transition-state theory on optB88-vdW//r²SCAN+rVV10 run on bare Ru(0001), reaction Ru(EtCp)2 → C14H17Ru* + H* (by C-H scission; Ru(EtCp)2 = bis(ethylcyclopentadienyl)ruthenium) at a full inhibitor layer of (dimethylamino)dimethyl(octyl)silane (bound by SiMe2(nOct)(NMe2) → SiC12H28N* + ½ H2; 1.9 per nm²), 1.57 nm² cell, gas at 10 Pa (remark: not checked against measurements; assumes that the H is carried off; with estimated vibrations) finished: log10 of net reaction events per site per second at 150 °C, disregarding competing reactions = -1.3, log10 of net reaction events per site per second at 250 °C, disregarding competing reactions = 0.3, log10 of net reaction events per site per second at 350 °C, disregarding competing reactions = 0.0
r²SCAN+rVV10 run on Si(100)-(2×1), with one H on each dimer atom, carrying the product of Si-H* + Ru(cymene)(chd) → Si-Ru(cymene)(chd·H)*, reaction Ru(cymene)(chd·H)* + H2 → Ru(chd·H)(H2)* + cymene (with further changes of bonds), surface cell area 1.18 nm² (remark: not checked against measurements; other bonds change too; the gaseous product is hardly bound there; the precursor's own reaction is doubtful) finished: reaction energy from the separated reactants to the adsorbed products = 0.17 eV
transition-state theory on optB88-vdW//r²SCAN+rVV10 run on a-Al2O3 with a surface OH coverage of 7.2 per nm², reaction butanal → butanal* (bound by its C and its O, with one of the surface's OH pulled off it and onto the C in the product's settled form), in-plane cell area 1.11 nm², pressure of the gas 10 Pa (remark: r2SCAN+rVV10 missed its lab check on sticking probabilities; includes a surface proton's move; one patch of a glass that a learned potential made; the product can fall back, so it assumes a further step that takes 1 s; the slab has a lower form) finished: log10 of net reaction events per site per second at 150 °C, disregarding competing reactions = -6.1, log10 of net reaction events per site per second at 250 °C, disregarding competing reactions = -7.0, log10 of net reaction events per site per second at 350 °C, disregarding competing reactions = -8.2, log10 of net reaction events per site per second at 450 °C, disregarding competing reactions = -9.1
transition-state theory on r²SCAN+rVV10 run on a-HfO2 with a surface OH coverage of 6.7 per nm², MoO2Cl2 adsorbed on a full inhibitor layer of bis(dimethylamino)dimethylsilane (bound by SiMe2(NMe2)2 + H* → SiC4H12N* + C2H7N; 1.7 per nm²), in-plane cell area 1.19 nm², pressure of the gas 10 Pa (remark: not checked against measurements; one patch of a glass that a learned potential made; with estimated vibrations) finished: log10 θ_mol,eq (fractional, non-reactive) at 400 °C = -1.6